First-principles data

Crystal  Symmetry  Method  Theoretical smallest direct band-gap energy E_g,dir [eV]  Theoretical SOC-corrected band gap [eV]
W2OF8  P1  r2SCAN+U+rVV10  1.94  1.79
ZnCoTeO6  P-31c  HSE06  2.61  2.60